DFT results

At the r2SCAN+rVV10 level, a Ge2STe3Y6(001) slab (space group C2/m, #12) (terminated by half a plane of S over Y) shows an outward relaxation of surface S atoms relative to the slab center of -0.19 angstrom.
At the r2SCAN level, a PTa3(110) slab (space group P42/n, #86) (terminated by Ta over 2 Ta) shows an outward relaxation of surface Ta atoms relative to the slab center of -0.21 angstrom.